Calculated properties

## Ca3HoPd4 (P4/mmm), neutral point defect V_Ca
r2SCAN results
remark: 4f moments left out
change in total cell magnetization due to one vacancy: 0.00 Bohr magnetons

## LuBiO4 (P2/c)
r2SCAN results
shear modulus of elasticity: 33 GPa
Young's modulus (Y): 92 GPa

## HfNi2Si2 (I4/mmm)
r2SCAN results
Wulff shape elongation: 1
flatness of the Wulff polyhedron: 1.267
weighted surface energy of the Wulff shape: 1.93 J m-2
formation energy of a 5 nm nanoparticle: -0.565 eV atom⁻¹
sphericity Ψ of the equilibrium particle shape: 0.92

## LaDyO3 (Pnma)
r2SCAN results
shear modulus of elasticity: 67 GPa
Young's modulus (Y): 174 GPa

## SrNi2(AsO4)2 (R-3), start: r²SCAN
DFT (r²SCAN) results
r2SCAN mean-field band gap underlying one-shot GW: 3.03 eV

## Sc2Ni3P4 (104) (P-4m2), treated as non-magnetic
r2SCAN results
E_surf: 1.3 J m-2

## PbSb2O6-type CaSb2O6
r²SCAN+rVV10 results
density: 5.30 g cm⁻³
energy relative to competing phases: -66 meV/atom
atomisation energy per atom: 4.90 eV atom⁻¹

## Cu2SiTe2S (Cmc21)
r2SCAN results
net magnetization: 0.0 μB/atom